Computed values

harmonic transition-state theory on RPBE//rev-vdW-DF2 predicts that the reaction Mo((CH3)3CNH)((CH3)3CN)(NH)* → Mo((CH3)3CNH2)((CH3)3CN)N* on Mo/N-terminated β-Mo2N(001) has a log10 kf(200 °C) in s⁻¹ of -8.2, a log10 kf(300 °C) in s⁻¹ of -4.5, a log10 kf(400 °C) in s⁻¹ of -1.9 and a log10 of the reverse rate coefficient in s⁻¹ at 300 °C of -1.4. r2SCAN+rVV10 predicts that the clean InP(110) surface after uptake of 16.3 F atoms/nm² (cell area 1.47 nm²) (remark: a rebuilt layer, which a real surface needn't reach) has a pre-modification mean Bader charge of surface In that becomes bonded to 2 added F of 0.90 e, a ⟨q_Bader⟩ after modification, surface In coordinated by 2 added F of 1.35 e, an average backbond length to P before the modification for surface In bound to 2 of the added F (intact backbonds only) of 2.540 angstrom and an average backbond length to P after the modification for surface In bound to 2 of the added F (intact backbonds only) of 2.577 angstrom. HSE06 on r2SCAN geometries gives an O atom (bonded to 2 In and 2 Zn; 3.72 Å from the defect) at interstitial H (charge -1; as a hydroxyl; nearest metals Zn at 2.3 Å, Zn at 2.3 Å, Zn at 2.4 Å, Zn at 2.5 Å and Zn at 2.7 Å) in amorphous InZnO_x (In/Zn = 1/3) (remark: such values missed their lab check; a learned potential made the glass; it may ionize in a larger cell; metals trap two of the electrons, and in HSE06 such forms are almost never as stable as charge +1; includes a lasting rearrangement of the glass) a ¹⁷O QCC (C_Q) of -3.64 MHz. rev-vdW-DF2 predicts that AlH(CH3)2 adsorbed on the Al/Sc-terminated Al3Sc(111) surface (remark: this method missed its lab check on binding energies; some starts fell apart, so it may be short-lived) has a harmonic-oscillator adsorption free energy at 10 Pa, 200 °C of -0.31 eV, a harmonic-oscillator adsorption free energy at 10 Pa, 300 °C of -0.04 eV and a harmonic-oscillator adsorption free energy at 10 Pa, 400 °C of 0.22 eV. RPBE + a Boltzmann size-effect model predicts that SrPd5 (P6/mmm) (monocrystalline, zero surface specularity, mean over crystallographic orientations) (remark: not checked against measurements; its bulk resistivity comes from a calculation that missed its lab check) has a thin-film resistivity at 295 K and 5 nm thickness of 34.5 micro-ohm cm, a thin-film resistivity at 295 K and 10 nm thickness of 28.3 micro-ohm cm, a thin-film resistivity at 295 K and 20 nm thickness of 25.1 micro-ohm cm and a thin-film resistivity at 295 K and 50 nm thickness of 23.2 micro-ohm cm. PBE0-D3(BJ)//ωB97X-D3(BJ) predicts that the gas-phase dissociative electron attachment e⁻ + CH2(SiMe3)2 → (CH3)2SiCH2Si(CH3)3 + CH3⁻ (parent molecule: bis(trimethylsilyl)methane) (remark: not checked against measurements) has a thermodynamic threshold (T = 0 K) of 3.83 eV. r2SCAN+rVV10 predicts that one H2 molecule in densified a-SiO2 (site of lowest insertion energy in one supercell, nearest atom of the unperturbed glass 2.76 Å from its center, tightest contact H–O 2.47 Å, thermal motion neglected) (remark: the glass is a bond-switching model) has a maximum guest harmonic frequency in the frozen-host approximation of 4360 cm⁻¹, a 2nd highest harmonic eigenfrequency of the guest with the glass immobilised of 380 cm⁻¹, a 3rd highest harmonic frequency of the guest (host atoms fixed) of 330 cm⁻¹, a 4th highest harmonic frequency of the guest (host atoms fixed) of 290 cm⁻¹, a 5th highest harmonic frequency of the guest (host atoms fixed) of 240 cm⁻¹ and a 6th highest harmonic frequency of the guest (host atoms fixed) of 170 cm⁻¹. ωB97M-V/SMD//B3LYP-D4 gives Si-Si bond hydrolysis (Si cluster model: Si(SiH3)F2-SiH3, assisting base: ethylenediamine, solvent: water) (with 3 extra explicit water molecules and 1 M etchant, via an associative route) (remark: this method missed its lab check) an electronic energy of the third intermediate relative to the separated reactants (with the bond broken and a new group on the center) of -77.8 kJ/mol, an electronic energy of the fourth saddle point (hydrogen transfer) measured from the separated-reactant limit of -56.7 kJ mol⁻¹ and an electronic energy of the post-reactive complex measured from the reactants at infinite separation of -208.7 kJ mol⁻¹. HSE06 on r2SCAN+rVV10 geometries predicts that NaCl-type GaN with Dy substituting 8.33% of the cations (stress-free, Ga44Dy4N48 SQS supercell, one configuration) (remark: not checked against measurements; 4f levels left out) has a VBM relative to wurtzite, aligned at the anions of 0.38 eV and a shift of the conduction band minimum from its wurtzite-phase value, referenced to the anions of -1.00 eV. r2SCAN+rVV10 predicts that atomic Cl adsorbed on hydroxylated bixbyite In2O3(111), with 3.4 bridging OH per nm² (adsorbate surface density 0.56 × 10¹⁸ m⁻²) (remark: a self-trapped state could be lower; the gap nearly closes, so it's sensitive to the cell and method) has a net Bader charge of the adsorbate of -0.70 e, a vacuum level shift upon adsorption of 0.26 eV and a magnitude of the net Hirshfeld spin moment on the adsorbate of 0.00 Bohr magnetons. LDA gives ZrO2:Si (Pca2₁, Si on 6.25% of cation sites) (Zr30Si2O64 SQS supercell, one configuration, matched to the polar phase's (111) plane at 0% biaxial strain, own lowest-energy orientation) (remark: not checked against measurements) a shortest pseudocubic lattice parameter of 5.004 angstrom, an intermediate pseudocubic lattice constant of 5.004 angstrom and a longest pseudocubic lattice constant of 5.225 angstrom. GGA-PBEsol predicts that polar orthorhombic (Pca21) ZrO2 with Ta on 12.5% of the cation sites and N on 6.25% of the anion sites (stress-free, one quasi-random Zr28Ta4O60N4 cell) (remark: not checked against measurements) has a Hill average of the bulk modulus, KH of 214 GPa and a shear modulus G (VRH) of 106 GPa. transition-state theory on r2SCAN+rVV10 predicts that the reaction [C2H5O]* + Hf(OtBu)4 → OtBu* + [C2H5O]Hf(OtBu)3 (Hf(OtBu)4 = tetrakis(tert-butoxo)hafnium) at a full inhibitor layer of ethanol (bound by EtOH → C2H5O* + ½ H2; 6.7 per nm²), less one molecule per cell, on bare W(110) slab (surface cell area 1.48 nm², p = 10 Pa) (remark: not checked against measurements; from a constrained structure, not a true saddle; the reference layer relaxed to a lower form; with estimated vibrations) has a log10(ν / s⁻¹) of the reaction out of the adsorbed state at 250 °C of 9.7 and a log10 of the first-order rate constant for reaction of the adsorbed species, in s⁻¹, at 250 °C of -35.9. CCSD(T)//ωB97X-D3(BJ) predicts that the dipolar dissociation (DD) channel e⁻ + MgCl(OH) → Cl⁻ + [Mg(OH)]⁺ + e⁻ (gas phase) (remark: not checked against measurements) has a thermodynamic threshold (T = 0 K) of 8.66 eV. LDA predicts that cubic (B1) Al0.67Sc0.33N with 18.8% Be on the cation sublattice and 6.25% compensating vacancies on the N sublattice (stress-free, Al23Sc16Be9N45 SQS supercell, one configuration) (remark: not checked against measurements) has an a-axis lattice parameter of 4.181 angstrom. r²SCAN gives an O atom (bonded to 4 Zn; 2.95 Å from the defect) at an O vacancy holding one H (charge +1; as H on metal; the missing O was bonded to 1 Ga and 2 Zn; nearest metals Ga at 1.8 Å, Zn at 1.9 Å, Zn at 2.3 Å, Zn at 2.6 Å and Ga at 3.3 Å) in amorphous In-Ga-Zn oxide (In:Ga:Zn = 1:3:6) (remark: not checked against measurements; a learned potential made the glass; without the cell's charged background, about 0.2 eV higher per unit of positive charge; with the core hole its sign may differ) a ΔEB(O 1s, initial state) with respect to the pristine-film O average of 0.04 eV and a defect-induced initial-state shift in the O 1s binding energy of the same atom of 0.46 eV. RPBE on r2SCAN geometries predicts that Na_Ti substitutional defect in amorphous Ti42C17N41 (site average) (remark: not checked against measurements; a learned potential made the glass) has a substitutional formation energy referenced to bulk Na and bulk Ti of 3.56 eV. rev-vdW-DF2//r2SCAN+rVV10 gives SiH2Cl2 adsorption on chlorinated rutile-phase TiO2(110) (2.6 Cl_t and 2.6 Cl_br per nm²) (adsorbed as the whole molecule, 0.87 per square nanometre) (remark: not checked against measurements; depends on the slab's thickness; at best metastable, as a reacted form is lower in r2SCAN+rVV10) an Ead (negative values indicate attraction to the surface) of -0.59 eV. ωB97M-V//r2SCAN+rVV10 gives CO on amorphous Al2O3 (7.2 F per nm²) (adsorbed as the whole molecule, 0.90 per square nanometre) (remark: not checked against measurements; one small patch, and a learned potential made the glass; the surface is metastable, as it has a lower form) an Ead (negative values indicate attraction to the surface) of -0.54 eV. r2SCAN+rVV10 on r2SCAN geometries predicts that one impact of a neutral 50 eV Ar atom on p(2×2)-reconstructed clean Si(100) with buckled dimers (snapshot at peak force on a projectile launched straight down at a 0 K slab, toward a spot 0.1 Å from the highest Si atom, on a line 0.10 Å from a top Si and 1.82 Å from another Si 1.4 Å below the top) (remark: not checked against measurements; one trajectory, not a mean) has a relative potential energy (reference: substrate at rest, projectile far from the surface) of 19.91 eV. r2SCAN+rVV10 predicts that 1,2-ethanedithiol adsorbed on amorphous Si3N4 with 4.3 NH2 and 4.3 NH per nm² (1.16 nm² cell) (remark: one patch of a glass that a learned potential made; the slab has a lower form) has a shortest adsorbate–surface S–H distance (S of the adsorbate, H of the surface) of 2.67 angstrom, a shortest adsorbate–surface H–N distance (H of the adsorbate, N of the surface) of 2.38 angstrom and a net Bader charge of the adsorbed molecule of -0.03 e. RPBE predicts that Ti_2 cluster on TiN(111) with O at 100% of the next-layer N sites (unreacted adsorbed state) (remark: the same calculation in r2SCAN+rVV10 missed its lab check; an idealized termination) has an energy of the heaped or upright form less the flat-lying form of 2.63 eV. r2SCAN with half a core hole predicts that an O atom (neighbours Ga at 1.84 Å (which has 4 O), Ga at 1.85 Å (4 O), Zn at 1.97 Å (4 O)) in amorphous indium gallium zinc oxide with an atomic ratio of In:Ga:Zn = 1:3:2 (non-defective cell, melt-quench realization 2, spectrum broadened by 1 eV, photon energies calibrated using the experimental ZnO peak) (remark: such values missed their lab check; a learned potential made the glass) has an oxygen K-edge photoabsorption onset (defined by σ reaching 0.25 Mb) of 532.97 eV, an O K-edge absorption centroid position in the 528–548 eV window of 538.85 eV, a 1st peak energy in O K-XANES (of 2 peaks) of 536.0 eV and an O K-edge XAS peak position (peak 2 of 2) of 538.0 eV. rev-vdW-DF2//r2SCAN+rVV10 gives the reaction [C6H4N3]* + Ru(tmm)(CO)3 → [C6H4N3]Ru(tmm)(CO)2* + CO (Ru(tmm)(CO)3 = tricarbonyl(trimethylenemethane)ruthenium) at a full inhibitor layer of benzotriazole (bound by benzotriazole → C6H4N3* + ½ H2; 4.7 per nm²) on bare Cu(111) (1.48 nm² cell) (remark: not checked against measurements; from a constrained structure, not a true saddle) a transition-state energy relative to the separated reactants of 3.96 eV and an activation barrier from the adsorbed state of 4.33 eV. ωB97X-D3(BJ) gives gaseous WOCl4(SMe2) (name: tetrachloro(dimethyl sulfide)oxotungsten) a Hirshfeld charge on W of 0.60 e, a Hirshfeld charge on O of -0.23 e, a Hirshfeld charge on each Cl atom of -0.14 e and a Hirshfeld charge on the dimethyl sulfide ligand of 0.18 e. GGA-PBEsol gives polar o-HfO2 with 6.25% of the cations replaced by In and 1.56% of the O sites left vacant as compensation (zero external stress, one Hf30In2O63 SQS supercell, one domain, index 1 for the long axis and 3 for the polar axis, pointing along P relative to fluorite) (remark: not checked against measurements) an elastic constant C44 of 85 GPa, an elastic constant C55 of 83 GPa and an elastic constant C66 of 117 GPa. RPBE predicts that an interstitial hydrogen atom (H_i) in Ni (nickel) (in the lowest-energy configuration along its migration path) has a local moment of the impurity atom of 0.0 Bohr magnetons and a ΔM_tot (defective minus pristine cell) of -0.6 Bohr magnetons. LAK on r2SCAN+rVV10 geometries predicts that 2H-WSe2 (space group P63/mmc) with V replacing 2% of the W atoms (3.2×10²⁰ cm⁻³) (bulk layered host at its undoped r2SCAN+rVV10 lattice constants, regularly spaced neutral dopants, without spin-orbit effects) (remark: not checked against measurements) has a band velocity renormalization v/v_undoped at the Fermi surface (corrected for Brillouin-zone folding) of 0.94, a spectral weight of the unfolded band at the Fermi surface of 76 %, a contribution of vanadium orbitals to the band on the Fermi surface (FS) of 11 % and a pre-doping band weight on the replaced atom at EF of 1.4 %. r2SCAN + transition-state theory with a kT/h prefactor gives a dangling bond of Si3≡Si• type near the Si(001)/Si2N2O interface (1.0 Å into the Si from interface 2, total charge 0, reaction: Si• + H2 → Si-H + H) (remark: one path at one site in one model; the released atom ends up bonded, not free; an end point may not be fully relaxed; the path dips below its end; the same calculation in HSE06 missed its lab check) a log10 of the reverse-reaction rate per second with zero-point vibrational energy correction, 125 °C of 3.4 and a log10 of the reverse-reaction rate per second with zero-point vibrational energy correction, 400 °C of 7.5. TASK on r2SCAN geometries gives GaAs:Sn (F-43m, N_Sn = 3.4×10²⁰ cm⁻³, 1.56% of Ga sites) (without spin-orbit coupling, periodic arrangement of neutral dopant atoms, undoped bulk r2SCAN cell dimensions) (remark: not checked against measurements) a conduction valley offset ΔEL from the band edge (undoped host) of 0.338 eV and a L-valley energy relative to the conduction band edge (doped minus undoped) of 0.016 eV. r2SCAN+rVV10 gives AbA-BcB-CbC-BcB-stacked 4-layer MoS2 (site order: bottom to top, uppercase = anion) (remark: not checked against measurements) a share of the CBM partial charge density in layer 1 from the bottom of 100 %, a share of the CBM partial charge density in layer 2 from the bottom of 0.00 %, a share of the CBM partial charge density in layer 3 from the bottom of 0.00 % and a share of the CBM partial charge density in layer 4 from the bottom of 0.00 %. RPBE//rev-vdW-DF2 predicts that acac adsorbed on Co/Si-terminated CoSi2(110) (acac: acetylacetonate) (remark: the same calculation in rev-vdW-DF2 missed its lab check) has an E_f [CH4(g)/H2O(g)/H2(g) reference] of 5.87 eV.